{"formula": "CaTiO3 (perovskite, 8 f.u. cell, 4 Zr in place of Ti)", "case": "P1, one SQS, σ_ij = 0", "xc": "DFT-PBEsol", "remark": "not checked against measurements", "lowest Γ-point optical phonon frequency (40-atom cell, no LO-TO splitting) [cm-1]": 64, "Gamma-point frequency of the top optical branch (40-atom cell, nonanalytic term omitted) [cm-1]": 788}
{"formula": "rutile TiO2 supercell (8 formula units) with 1 Hf substituting for Ti", "case": "P-1 structure, constrained to the IrO2 lattice in the (101) film plane", "xc": "DFT-PBEsol", "remark": "not checked against measurements; for one orientation of the dopants", "lowest Γ-point optical phonon frequency (24-atom cell, no LO-TO splitting) [cm-1]": 45, "Gamma-point frequency of the top optical branch (24-atom cell, nonanalytic term omitted) [cm-1]": 833}
{"formula": "rutile TiO2 supercell (8 formula units) containing 1 oxygen vacancy and 2 Al substituting for Ti", "case": "lowest arrangement found, (110) film strained 50% of the way to the lattice of IrO2, space group Cm", "xc": "DFT-PBEsol", "remark": "not checked against measurements", "lowest Γ-point optical phonon frequency (23-atom cell, no LO-TO splitting) [cm-1]": 59, "Gamma-point frequency of the top optical branch (23-atom cell, nonanalytic term omitted) [cm-1]": 841}
{"formula": "rutile TiO2 supercell (8 formula units) containing 1 oxygen vacancy and 1 Mg substituting for Ti", "case": "(110) epilayer commensurately strained on SnO2, most stable atomic arrangement identified, sp. gr. P1", "xc": "DFT-PBEsol", "remark": "not checked against measurements; for one orientation of the dopants", "lowest Γ-point optical phonon frequency (23-atom cell, no LO-TO splitting) [cm-1]": 54, "Gamma-point frequency of the top optical branch (23-atom cell, nonanalytic term omitted) [cm-1]": 818}
{"formula": "TiO2 (rutile)", "case": "(001) epitaxial film at a biaxial misfit strain of -0.5%, P42/mnm phase", "xc": "DFT-PBEsol", "remark": "not checked against measurements; its symmetry isn't settled", "lowest Γ-point optical phonon frequency (24-atom cell, no LO-TO splitting) [cm-1]": 16, "Gamma-point frequency of the top optical branch (24-atom cell, nonanalytic term omitted) [cm-1]": 803}
{"formula": "TiO2 (rutile)", "case": "(101) epilayer at 50% of the lattice-matching strain for WO2, SG P1", "xc": "DFT-PBEsol", "remark": "not checked against measurements", "lowest Γ-point optical phonon frequency (24-atom cell, no LO-TO splitting) [cm-1]": 24, "Gamma-point frequency of the top optical branch (24-atom cell, nonanalytic term omitted) [cm-1]": 771}
{"formula": "(La, H) co-doped rutile TiO2 (1 Ti-site La and 1 interstitial H in 8 f.u.)", "case": "most stable configuration found, fully relaxed cell, P1 symmetry", "xc": "DFT-PBEsol", "remark": "not checked against measurements; the rutile cell is partly reconstructed", "lowest Γ-point optical phonon frequency (25-atom cell, no LO-TO splitting) [cm-1]": 86, "Gamma-point frequency of the top optical branch (25-atom cell, nonanalytic term omitted) [cm-1]": 3541}
{"formula": "Ruddlesden-Popper-type Sr2TiO4", "case": "(001) epitaxial film at a biaxial misfit strain of +0.5%, I4/mmm phase", "xc": "DFT-PBEsol", "remark": "not checked against measurements", "lowest Γ-point optical phonon frequency (28-atom cell, no LO-TO splitting) [cm-1]": 65, "Gamma-point frequency of the top optical branch (28-atom cell, nonanalytic term omitted) [cm-1]": 799}
{"formula": "perovskite-phase SrTiO3", "case": "R3c structure, constrained to the SrRuO3 lattice in the (111) film plane", "xc": "DFT-PBEsol", "remark": "not checked against measurements", "lowest Γ-point optical phonon frequency (20-atom cell, no LO-TO splitting) [cm-1]": 32, "Gamma-point frequency of the top optical branch (20-atom cell, nonanalytic term omitted) [cm-1]": 819}
{"formula": "perovskite SrTiO3 with 1 Ba for Sr in 4 formula units", "case": "(110) film at -2% biaxial strain, space group Pmm2", "xc": "DFT-PBEsol", "remark": "not checked against measurements; for one orientation of the dopants", "lowest Γ-point optical phonon frequency (20-atom cell, no LO-TO splitting) [cm-1]": 58, "Gamma-point frequency of the top optical branch (20-atom cell, nonanalytic term omitted) [cm-1]": 840}
{"formula": "(Al, H) co-doped rutile TiO2 (1 Ti-site Al and 1 interstitial H in 16 f.u.)", "case": "most stable configuration found, fully relaxed cell, P1 symmetry", "xc": "DFT-PBEsol", "remark": "not checked against measurements; the rutile cell can't hold a distortion that may lower it", "lowest Γ-point optical phonon frequency (49-atom cell, no LO-TO splitting) [cm-1]": 53, "Gamma-point frequency of the top optical branch (49-atom cell, nonanalytic term omitted) [cm-1]": 3299}
{"formula": "a (001) superlattice of rutile TiO2 and SiO2", "case": "3 and 3 cation planes in turn, stress-free, space group Amm2", "xc": "DFT-PBEsol", "remark": "not checked against measurements", "lowest Γ-point optical phonon frequency (36-atom cell, no LO-TO splitting) [cm-1]": 80, "Gamma-point frequency of the top optical branch (36-atom cell, nonanalytic term omitted) [cm-1]": 919}